1. zirconium vanadium selenide ZrVSe4 [No. 10]: HSE06+D3(BJ) density of states within about 0.2 eV of the Fermi energy 0.291 states/eV per atom, spin polarisation of the electronic states near the Fermi level 48.15 %, highest spin magnetic moment among all atomic sites 1.741 μ_B
2. silver cobalt nickel fluoride AgCo2NiF8, (010)-oriented slab, thickness: approx. 10 Å, indexing: ordered cell, substitution: Cl for outermost F: hybrid DFT (HSE06) density of states within about 0.2 eV of the Fermi energy 0.145 states/eV per atom, spin polarisation of the electronic states near the Fermi level -100 %, highest spin magnetic moment among all atomic sites 2.963 μ_B